a-InGaZnO$_{4}$ at a low density of 5.53 g/cm³, In atom (with a share of the trapped electrons; neighbours O at 2.21, 2.25, 2.30, 2.39 and 2.42 Å; nearest metal In at 2.87 Å; 2.76 Å from the defect) at interstitial H (charge -1; as a hydroxyl; nearest metals Ga at 2.3 Å, Zn at 2.6 Å, In at 2.8 Å, In at 2.8 Å and Zn at 2.9 Å) | r²SCAN (remark: a learned potential made the glass; it may ionize in a larger cell; metals trap two of the electrons, and in HSE06 such forms are almost never as stable as charge +1; includes a lasting rearrangement of the glass) | increase in s-electron count within the atomic sphere relative to the same atom without the defect: 0.14